Calculated properties

As measured, GaSb (F-43m) has a longitudinal speed of sound of 4.3 km/s, a transverse speed of sound of 2.52 km/s and a Debye temperature of 266 K (referred to 0 K). Within PBE, gallium(III) antimonide is found to have a longitudinal sound speed in the polycrystalline material of 3.954 km s⁻¹, an isotropic aggregate VS of 2.289 km s⁻¹ and an elastic-constant Debye temperature TD of 243.5 K.

Within PBEsol, ordered Ba0.25Sr0.75Cl2 [Pm-3m, cubic] is found to have a longitudinal sound speed in the polycrystalline material of 4.098 km s⁻¹, an isotropic aggregate VS of 2.062 km s⁻¹ and an elastic-constant Debye temperature TD of 225.3 K.

ordered In0.25Ga0.25Al0.5As0.25Sb0.75 [Pm, monoclinic] was studied in PET-OMAD-S (machine-learned potential), where its longitudinal sound speed in the polycrystalline material equals 4.082 km s⁻¹, its isotropic aggregate VS equals 2.223 km s⁻¹ and its elastic-constant Debye temperature TD equals 241.6 K.

Within MACE-MPA-0 (machine-learned potential), Ga6P3Sb2As [Pm, monoclinic] is found to have a longitudinal sound speed in the polycrystalline material of 4.717 km s⁻¹, an isotropic aggregate VS of 2.635 km s⁻¹ and an elastic-constant Debye temperature TD of 302.6 K.

Within PET-OMat-S (machine-learned potential), Al5InAs5P [Cm, monoclinic] is found to have a longitudinal sound speed in the polycrystalline material of 5.535 km s⁻¹, an isotropic aggregate VS of 3.161 km s⁻¹ and an elastic-constant Debye temperature TD of 362.8 K.

Within PBEsol, PbGe2Si3C6 [P31m] is found to have a longitudinal sound speed in the polycrystalline material of 7.980 km s⁻¹, an isotropic aggregate VS of 4.913 km s⁻¹ and an elastic-constant Debye temperature TD of 706.0 K.

In the lab, GaAs (F-43m) shows a longitudinal speed of sound of 5.15 km/s (acoustic velocity for backward Brillouin scattering), a transverse speed of sound of 3.35 km/s (300 K) and a Debye temperature of 360 K (effective value at 300 K). Within PBE, gallium monoarsenide is found to have a longitudinal sound speed in the polycrystalline material of 4.763 km s⁻¹, an isotropic aggregate VS of 2.816 km s⁻¹ and an elastic-constant Debye temperature TD of 323.2 K.

In the lab, AlP (F-43m) shows a Debye temperature of 687 K (300 K). Within GFN1-xTB (tight binding), cubic aluminum monophosphide is found to have a longitudinal sound speed in the polycrystalline material of 6.976 km s⁻¹, an isotropic aggregate VS of 3.964 km s⁻¹ and an elastic-constant Debye temperature TD of 471.9 K.